Calculated properties

Lu₂I₂Cl (space group C2/m)
functional: optB86b-vdW
ρ: 6.55 g cm⁻³
energy above the convex hull of competing phases: 72 meV/atom

Ga₆Ca₅O₁₄ (space group Cc)
functional: DFT-r2SCAN
ρ: 4.45 g cm⁻³
energy above the convex hull of competing phases: 104 meV/atom
crystal binding energy relative to isolated atoms: 5.18 eV per atom

Zr5C2Te3 (space group P-6m2), no spin
functional: DFT-r2SCAN
ρ: 7.41 g cm⁻³
crystal binding energy relative to isolated atoms: 6.08 eV per atom
DOS at E_F: 0.201 per eV per atom

ZrCu4Zn (space group F-43m)
functional: DFT-r2SCAN
ρ: 8.39 g cm⁻³
crystal binding energy relative to isolated atoms: 3.97 eV per atom
DOS at E_F: 0.179 per eV per atom